Computed values

PbSb2Te4, substitutional In impurity at the Pb site (In_Pb) in a sheet, 1 in every 4 substituted; PBEsol; a-axis lattice constant: 4.303 Å; out-of-plane distance between the outermost atoms: 11.08 Å; average distance from the dopant site to its 6 nearest neighbors: 3.093 Å; relative change in area per atom: -0.119 %
Zn3BeO4 [Cm, no. 8], substitutional Cu impurity at the Zn site (Cu_Zn) (site 2 of 3), 8.33% Cu substitution; AM05; cell spin magnetic moment: 1 μ_B; largest atomic spin magnetic moment: 0.531 μ_B
SrCa3Pb12 [Im-3m], neutral Pb vacancy, 32-atom cell; TPSS (remark: doubtful); D(E) averaged from about 0.4 eV below to about 0.4 eV above EF: 0.548 states/eV per atom
LiMnPO4 [I-4]; PBEsol; a-axis lattice constant: 4.835 Å; cell parameter along the c axis: 7.451 Å; density: 2.991 g/cm³; average nearest-neighbor distance: 1.686 Å; minimum distance between any two atoms: 1.553 Å [measured: LiMnPO4 (lithiophilite, Pnma): density 3.34 g/cm³ (printed as specific gravity)]